First-principles data

Formula; Symmetry; Functional; Result
Sr2LaAu2; P4/mbm; r2SCAN; "plasma frequency 2.54 eV; rms Fermi velocity 2.92 ×10⁵ m/s; resistivity times mean free path 25.4 ×10⁻¹⁶ Ω m²; lowest plasma frequency 2.53 eV; highest plasma frequency 2.55 eV; resistivity times mean free path along best axis 25.0 ×10⁻¹⁶ Ω m²"
La2ZrZn; P4mm; r2SCAN; "plasma frequency 3.19 eV; rms Fermi velocity 3.44 ×10⁵ m/s; resistivity times mean free path 18.1 ×10⁻¹⁶ Ω m²; lowest plasma frequency 1.70 eV; highest plasma frequency 3.71 eV; resistivity times mean free path along best axis 13.6 ×10⁻¹⁶ Ω m²"
ScRh3Si7; R-3c; r2SCAN; "plasma frequency 1.75 eV; rms Fermi velocity 3.60 ×10⁵ m/s; resistivity times mean free path 63.7 ×10⁻¹⁶ Ω m²; lowest plasma frequency 1.18 eV; highest plasma frequency 1.97 eV; resistivity times mean free path along best axis 51.0 ×10⁻¹⁶ Ω m²"
Y4ZnPSe2; P2/m; r2SCAN; "plasma frequency 2.48 eV; rms Fermi velocity 3.16 ×10⁵ m/s; resistivity times mean free path 28.0 ×10⁻¹⁶ Ω m²; lowest plasma frequency 2.21 eV; highest plasma frequency 2.69 eV; resistivity times mean free path along best axis 24.8 ×10⁻¹⁶ Ω m²"
AuNb2Se4; P3m1; r²SCAN+rVV10; "plasma frequency 2.43 eV; rms Fermi velocity 3.10 ×10⁵ m/s; resistivity times mean free path 26.3 ×10⁻¹⁶ Ω m²; lowest plasma frequency 1.70 eV; highest plasma frequency 2.73 eV; resistivity times mean free path along best axis 21.0 ×10⁻¹⁶ Ω m²"
TiMn; Pm-3m; r2SCAN; "plasma frequency 4.98 eV; rms Fermi velocity 3.91 ×10⁵ m/s; resistivity times mean free path 8.23 ×10⁻¹⁶ Ω m²; spin polarisation of current -54 %"
Hf3Fe4P4; Immm; r2SCAN; "plasma frequency 2.40 eV; rms Fermi velocity 2.26 ×10⁵ m/s; resistivity times mean free path 22.8 ×10⁻¹⁶ Ω m²; lowest plasma frequency 2.18 eV; highest plasma frequency 2.69 eV; resistivity times mean free path along best axis 19.8 ×10⁻¹⁶ Ω m²"
La4CoIn3; P4/mmm; r2SCAN; "plasma frequency 3.28 eV; rms Fermi velocity 4.73 ×10⁵ m/s; resistivity times mean free path 24.7 ×10⁻¹⁶ Ω m²; lowest plasma frequency 2.64 eV; highest plasma frequency 3.55 eV; resistivity times mean free path along best axis 20.7 ×10⁻¹⁶ Ω m²"
Ba2AuIn7; P4mm; r2SCAN; "plasma frequency 4.32 eV; rms Fermi velocity 7.62 ×10⁵ m/s; resistivity times mean free path 21.2 ×10⁻¹⁶ Ω m²; lowest plasma frequency 3.08 eV; highest plasma frequency 4.83 eV; resistivity times mean free path along best axis 17.0 ×10⁻¹⁶ Ω m²"
Sc3Ru2; I4/mmm; r2SCAN; "plasma frequency 4.44 eV; rms Fermi velocity 5.32 ×10⁵ m/s; resistivity times mean free path 14.1 ×10⁻¹⁶ Ω m²; lowest plasma frequency 4.13 eV; highest plasma frequency 4.99 eV; resistivity times mean free path along best axis 11.9 ×10⁻¹⁶ Ω m²"
YMg11Al; C2/m; r2SCAN; "plasma frequency 4.31 eV; rms Fermi velocity 6.80 ×10⁵ m/s; resistivity times mean free path 19.4 ×10⁻¹⁶ Ω m²; lowest plasma frequency 3.82 eV; highest plasma frequency 5.13 eV; resistivity times mean free path along best axis 14.4 ×10⁻¹⁶ Ω m²"
VNi14Ge; P4/mmm; r2SCAN; "plasma frequency 2.85 eV; rms Fermi velocity 1.63 ×10⁵ m/s; resistivity times mean free path 13.3 ×10⁻¹⁶ Ω m²; lowest plasma frequency 2.55 eV; highest plasma frequency 2.99 eV; resistivity times mean free path along best axis 12.6 ×10⁻¹⁶ Ω m²"
RhCuAuZn; Pmmm; r2SCAN; "plasma frequency 5.27 eV; rms Fermi velocity 5.10 ×10⁵ m/s; resistivity times mean free path 10.5 ×10⁻¹⁶ Ω m²; lowest plasma frequency 4.92 eV; highest plasma frequency 5.59 eV; resistivity times mean free path along best axis 10.3 ×10⁻¹⁶ Ω m²"
SrMg9Cu3; C2/m; r2SCAN; "plasma frequency 4.79 eV; rms Fermi velocity 6.15 ×10⁵ m/s; resistivity times mean free path 14.5 ×10⁻¹⁶ Ω m²; lowest plasma frequency 4.44 eV; highest plasma frequency 5.13 eV; resistivity times mean free path along best axis 13.2 ×10⁻¹⁶ Ω m²"
AgZnGa; I4mm; r2SCAN; "plasma frequency 8.25 eV; rms Fermi velocity 13.8 ×10⁵ m/s; resistivity times mean free path 10.3 ×10⁻¹⁶ Ω m²; lowest plasma frequency 6.38 eV; highest plasma frequency 9.04 eV; resistivity times mean free path along best axis 8.91 ×10⁻¹⁶ Ω m²"
Ag2Au2Zn5; C2/m; r2SCAN; "plasma frequency 7.01 eV; rms Fermi velocity 10.9 ×10⁵ m/s; resistivity times mean free path 11.7 ×10⁻¹⁶ Ω m²; lowest plasma frequency 6.49 eV; highest plasma frequency 7.71 eV; resistivity times mean free path along best axis 10.2 ×10⁻¹⁶ Ω m²"
Hf3C2N; Immm; r2SCAN; "plasma frequency 5.77 eV; rms Fermi velocity 9.43 ×10⁵ m/s; resistivity times mean free path 14.1 ×10⁻¹⁶ Ω m²; lowest plasma frequency 5.57 eV; highest plasma frequency 6.11 eV; resistivity times mean free path along best axis 13.0 ×10⁻¹⁶ Ω m²"
Pd3Cd2In2; R-3m; r2SCAN; "plasma frequency 6.00 eV; rms Fermi velocity 9.30 ×10⁵ m/s; resistivity times mean free path 13.4 ×10⁻¹⁶ Ω m²; lowest plasma frequency 4.78 eV; highest plasma frequency 6.53 eV; resistivity times mean free path along best axis 11.7 ×10⁻¹⁶ Ω m²"
ZnZr4N3; P63/mmc; r2SCAN; "plasma frequency 3.18 eV; rms Fermi velocity 3.53 ×10⁵ m/s; resistivity times mean free path 18.2 ×10⁻¹⁶ Ω m²; lowest plasma frequency 2.83 eV; highest plasma frequency 3.34 eV; resistivity times mean free path along best axis 16.3 ×10⁻¹⁶ Ω m²"
Y3MnGa12; P4/mmm; r2SCAN; "plasma frequency 5.32 eV; rms Fermi velocity 7.25 ×10⁵ m/s; resistivity times mean free path 13.8 ×10⁻¹⁶ Ω m²; lowest plasma frequency 4.70 eV; highest plasma frequency 5.60 eV; resistivity times mean free path along best axis 12.6 ×10⁻¹⁶ Ω m²"
Ti4FeIr5; P4/mmm; r2SCAN; "plasma frequency 4.52 eV; rms Fermi velocity 3.90 ×10⁵ m/s; resistivity times mean free path 9.89 ×10⁻¹⁶ Ω m²; lowest plasma frequency 2.31 eV; highest plasma frequency 5.29 eV; resistivity times mean free path along best axis 7.36 ×10⁻¹⁶ Ω m²"
AgInGaSn; Pmm2; r2SCAN; "plasma frequency 7.80 eV; rms Fermi velocity 12.1 ×10⁵ m/s; resistivity times mean free path 10.3 ×10⁻¹⁶ Ω m²; lowest plasma frequency 7.45 eV; highest plasma frequency 8.37 eV; resistivity times mean free path along best axis 9.47 ×10⁻¹⁶ Ω m²"
CaNiAgGe; P4/nmm; r2SCAN; "plasma frequency 4.60 eV; rms Fermi velocity 5.01 ×10⁵ m/s; resistivity times mean free path 12.6 ×10⁻¹⁶ Ω m²; lowest plasma frequency 3.68 eV; highest plasma frequency 5.00 eV; resistivity times mean free path along best axis 10.6 ×10⁻¹⁶ Ω m²"
Ta2Te; C2/m; r2SCAN; "plasma frequency 2.30 eV; rms Fermi velocity 3.23 ×10⁵ m/s; resistivity times mean free path 32.3 ×10⁻¹⁶ Ω m²; lowest plasma frequency 2.11 eV; highest plasma frequency 2.47 eV; resistivity times mean free path along best axis 28.0 ×10⁻¹⁶ Ω m²"